CaFeSbO5 (C2/c), Mn-on-Fe substitution, 1 in 4 | optB88-vdW | computed largest Eg near the Fermi energy 0.432 eV | computed HOMO-LUMO energy gap ΔEHL 0.432 eV
La2FeO4 (I4/mmm) | PET-OMat-S (machine-learned potential) | Debye temperature derived from elastic moduli 365.8 K
Ba2VN3 (Cmcm), neutral V vacancy, 36-atom cell | HSE | computed HOMO-LUMO energy gap ΔEHL 0.441 eV | total spin magnetic moment of the cell 5 μB | largest local spin magnetic moment μ_spin 0.872 μB
(100)-oriented La2RuZn4 surface (P4/nmm), 7.1 Å film | r²SCAN | average DOS within approximately ±0.2 eV of the Fermi level 0.385 states/eV per atom
K2S3 (Cmc21), (100) surface, 10.8 Å film | GGA-PBEsol | ionization potential 4.78 eV
Hg2OCl (P-1), N-on-O substitution, 1 in 8 | r²SCAN | unit cell dimension a 5.966 angstrom | unit-cell edge length b 6.791 angstrom | lattice parameter c 9.627 angstrom | change in average atomic volume 1.026 %
Zr2Ti2CrN5 (I4/mmm), neutral Cr vacancy, 50-atom cell | GGA-PBEsol | average DOS within approximately ±0.4 eV of the Fermi level 0.357 states/eV per atom | electron spin polarization in an energy window around EF -1.98 % | total spin magnetic moment of the cell 9.598 μB | largest local spin magnetic moment μ_spin 2.088 μB
Ag5Cu2 (C2/m), neutral Ag self-interstitial, 35-atom cell | r²SCAN+SOC | average DOS within approximately ±0.4 eV of the Fermi level 0.272 states/eV per atom
MoSi3C4 (Pmm2), Ga-on-Si substitution (site 2 of 2), 16.7% Ga | GGA-PBEsol | average DOS within approximately ±0.4 eV of the Fermi level 0.355 states/eV per atom
Sc2MnMoO6 (R3) | OFR2 | net spin moment 0.49 μB/atom
Ti2N2S (Cmc21), (010) surface, 5.9 Å film | optPBE-vdW | electron affinity χ 4.11 eV
Mg3Pt2Au (P4/mmm), neutral Mg-on-Au antisite, 54-atom cell | HSE | average DOS within approximately ±0.4 eV of the Fermi level 0.210 states/eV per atom
Ru3Ga (P63/mmc) | r²SCAN | average volume per atom 13.7 Å³/atom
TaNi9Si2 (P4/mmm) | r²SCAN | unit cell dimension a 3.541 angstrom | lattice parameter c 10.48 angstrom
In4N3P (P3m1), neutral In vacancy (site 2 of 4), 32-atom cell | r²SCAN | largest displacement of a host atom 0.292 angstrom
V8Mo (I4/mmm) | N12 | average DOS within approximately ±0.2 eV of the Fermi level 1.585 states/eV per atom